Simulation summary

PET-OMAD-S (machine-learned potential) predicts that a boron-on-carbon substitution in Ge3SiC [C2/m] (1 in 6) has a substitution energy E_sub of -1.50 eV.